Calculated properties

1. Fe4Ge(110) surface (I4/m, No. 87), 8.7 Å thick: HSE06 (remark: doubtful) WF 3.78 eV
2. CuAl4(10-11) surface (R-3m, No. 166), 12.1 Å thick: r²SCAN WF 4.30 eV
3. Sc2AuGa3 (P3m1), (11-20) surface, 6.5 Å film: r²SCAN WF 4.29 eV
4. ScAu5(10-10) surface (P-62m, No. 189), 4.3 Å thick: PBEsol WF 4.97 eV
5. PtAg8 (I4/mmm), (001) surface, 6.0 Å film: HISS WF 4.27 eV
6. ZrInSb2(010) surface (Amm2, No. 38), 7.9 Å thick: r2SCAN+SOC WF 4.42 eV
7. Pd4AuIn(100) surface (C2/m, No. 12), 4.2 Å thick: HISS WF 4.16 eV
8. SrMgPdSi2(100) surface (I-4m2, No. 119), 6.3 Å thick: r2SCAN+rVV10 WF 3.74 eV
9. NbFeSe2 (P21/c, No. 14), ultrathin sheet, 1 monolayer: r²SCAN WF 4.71 eV
10. Mg3RhCu2(10-10) surface (P-3m1, No. 164), 3.8 Å thick: r2SCAN+D3(BJ)-ATM WF 3.50 eV
11. ScTi2Sb(010) surface (Cmcm, No. 63), 9.8 Å thick: r²SCAN WF 2.55 eV
12. AlGeTe3 (Cmc21, No. 36), ultrathin sheet, 1 monolayer: r2SCAN+rVV10 WF 5.24 eV
13. TaW2S4Se2 (Cm, No. 8), ultrathin sheet, 2-layer: r²SCAN (remark: doubtful) WF 5.50 eV
14. PdBr3 (C2/m, No. 12), ultrathin sheet, 3-layer: rVV10 WF 5.99 eV
15. Au3GeSb(010) surface (P-1, No. 2), 18.7 Å thick: PBEsol WF 4.65 eV
16. TiRu3Al2(101) surface (P4/mmm, No. 123), 11.4 Å thick: GAM WF 4.06 eV
17. CrB-type NiB(001) surface, 10.4 Å thick: r2SCAN+rVV10 WF 5.35 eV
18. Pd2P(111) surface (Fm-3m, No. 225), 16.3 Å thick: r²SCAN WF 4.35 eV
19. ScZr2Au6 (C2/m), (100) surface, 6.5 Å film: HSE06 WF 3.58 eV
20. CaIn2SnBi2(110) surface (Pmc21, No. 26), 8.6 Å thick: N12 WF 3.19 eV
21. Ca3Mg2Al7, slab model of the (100) surface, roughly 14 angstroms thick, using the ordered phase's crystallographic axes, outermost aluminum atoms replaced by cadmium: PBEsol (remark: doubtful: a label or description may not fit the structure that was computed) WF 3.47 eV
22. Y4ScCu5(110) surface (P4/mmm, No. 123), 7.2 Å thick: HSE12 WF 3.16 eV
23. Ru2Pt2NiAl5(110) surface (P4/mmm, No. 123), 4.3 Å thick: PBEsol WF 4.91 eV
24. ScGe3(001) surface (Cmcm, No. 63), 3.8 Å thick: LDA WF 4.25 eV
25. HfAu5(100) surface (Cmmm, No. 65), 13.0 Å thick: r2SCAN+D3(BJ) WF 4.85 eV
26. Pb5S3SeTe(100) surface (Imm2, No. 44), 6.4 Å thick: r²SCAN WF 4.34 eV
27. NbMo2Se4Te2, neutral tellurium antisite on the selenium site (next to 2 Mo and 1 Nb) in a sheet, 27-atom supercell: PBEsol (remark: doubtful) WF 5.00 eV
28. ScZn2 (P6/mmm), (11-20) surface, 4.3 Å film: HSE06 WF 3.76 eV
29. La2PtPd, slab model of the (11-20) surface, ~8 Å thick ({110} of the parent cubic lattice), outermost La replaced by Y: PBEsol WF 3.71 eV
30. Ge2BiSb3Te8 (Pm, No. 6), ultrathin sheet, 2-layer: rev-vdW-DF2 (remark: doubtful) WF 5.35 eV
31. HfTa4Nb5 (P4/mmm), (101) surface, 12.9 Å film: r2SCAN+SOC WF 3.73 eV
32. HfCuGe2(101) surface (P4/nmm, No. 129), 6.9 Å thick: rev-vdW-DF2 WF 4.97 eV